According to HISS, a single oxygen vacancy with an added NH unit near the amorphous SiO2/amorphous InGaZnO4 heterointerface (z = 1.2 Å into amorphous InGaZnO4, with z = 0 at interface 2) (remark: one site in one model; not checked against measurements) has a binding energy (positive if bound) relative to a free NH radical (charge +1 before and after) of 3.23 eV, a binding energy (positive if bound) relative to a free NH radical (charge 0 before and after) of 4.62 eV and a binding energy (positive if bound) relative to a free NH radical (Fermi level at the CBM of amorphous InGaZnO4) of 4.62 eV.
According to HSE, an O vacancy with added NH near the interface of amorphous HfO2 on amorphous In2O3 (1.3 Å into the amorphous In2O3 from interface 1) (remark: one site in one model; a nearby site is lower; a lower state of another sort isn't counted; a lower structure may be missing; the passivant doesn't stay bonded at the defect; includes a wider rearrangement of the stack; not checked against measurements) has a binding energy (positive if bound) relative to a free NH radical (Fermi level at the VBM of amorphous In2O3) of 5.32 eV and a binding energy (positive if bound) relative to a free NH radical (Fermi level at mid-gap of amorphous In2O3) of 3.28 eV.